compound & symmetry & method & remark & energy of formation [eV/atom] \\
\hline
Cu5Rh & R32, No. 155 & HSE06 hybrid DFT & doubtful: it includes the strain energy of another functional's geometry & 0.02 \\
BaAl2C2 & P-3m1 & HSE06 hybrid DFT & doubtful: it includes the strain energy of another functional's geometry & -0.04 \\
In2Sc2YN5 & C2/m, No. 12 & PET-OMAD-S (machine-learned potential) & - & -1.12 \\
BaSr3S4 & Pm-3m, No. 221 & mBEEF & - & -2.40 \\
RbAlTe2 & C2/c & DFT (PBEsol) & - & -0.76 \\
Ge3PO4F3 & P1, No. 1 & SevenNet-0 (machine-learned potential) & - & -1.93 \\
α-VSr2O4 & I4/mmm, No. 139 & DFT (PBEsol) & - & -2.87 \\
HgZr2Mg2 & I4/mmm, No. 139 & rev-vdW-DF2 & - & -0.08 \\